Computed values

BaSrBiF2 in I4mm by SevenNet-0 (machine-learned potential) (remark: without LO-TO splitting) -> highest optical phonon frequency at Γ 235 cm-1
Hf2CoN2 in I4/mmm by PET-OMat-S (machine-learned potential) (remark: without LO-TO splitting) -> highest optical phonon frequency at Γ 607 cm-1
SrLa7 in Immm by DFT-PBEsol (remark: without LO-TO splitting) -> highest optical phonon frequency at Γ 103 cm-1
V2Sn3S10 in C2/m by rVV10 (remark: without LO-TO splitting) -> highest optical phonon frequency at Γ 358 cm-1
Ag4Al7 in C2/m by DFT-PBEsol (remark: without LO-TO splitting) -> highest optical phonon frequency at Γ 327 cm-1
La2Rh3Zn in P63/mmc by DFT-PBEsol (remark: without LO-TO splitting) -> highest optical phonon frequency at Γ 244 cm-1
Ba2AuP in Fm-3m by PET-MAD-S 1.6+D3(BJ) (machine-learned potential) (remark: without LO-TO splitting) -> highest optical phonon frequency at Γ 150 cm-1
KIrSe2 in R-3m by PET-OMAD-S (machine-learned potential) (remark: without LO-TO splitting) -> highest optical phonon frequency at Γ 218 cm-1